Computed values

Task: estimate the PBEsol result for a tantalum-for-titanium substitution in TiCuAl2 (Cm) (1 out of 9).
Answer: D(E) averaged from about 0.4 eV below to about 0.4 eV above EF 0.622 states/eV per atom

Task: estimate the PBEsol result for Nb3VO10 (Pm) (remark: doubtful: it includes the strain energy of another functional's geometry).
Answer: ΔHf -2.6 eV per atom

Task: estimate the SCAN+rVV10 result for HfNbVMoO6 (R3) (remark: doubtful: it includes the strain energy of another functional's geometry).
Answer: ΔHf -2.6 eV per atom

Task: estimate the r2SCAN result for a germanium-for-silicon substitution in MgInSiN3 (Cc) (1 out of 8).
Answer: substitution energy 2.6 eV

Q: What does PBEsol give for a (101) thin film of NiAu2Zn3 (thickness ≈ 9 Å, indices referred to the ordered cell)?
A: The a is 2.999 Å, the b lattice parameter is 9.829 Å, the mean NN distance is 2.513 Å and the thickness between the outermost atoms is 7.380 Å.

Q: What does PBEsol give for Ag substituting for Pt in Sr5Pt2Sn (Fmmm) (1 in 8)?
A: The D(E) averaged from about 0.4 eV below to about 0.4 eV above EF is 0.591 states/eV per atom.

Q: What does r2SCAN give for a copper-for-cobalt substitution in CoPtNi2Al2 (P4mm) (1 out of 4)?
A: The D(E) averaged from about 0.4 eV below to about 0.4 eV above EF is 0.613 states/eV per atom, the DOS spin polarization near EF is -22.97 %, the net spin magnetization integrated over the cell is 5.647 μ_B and the largest local spin magnetic moment μ_spin is 1.710 μ_B.

Task: estimate the r2SCAN+SOC result for the (110) surface of Au3InSb2 (I4/mmm) (8.4 Å film) (remark: doubtful).
Answer: D(E) averaged from about 0.2 eV below to about 0.2 eV above EF 0.415 states/eV per atom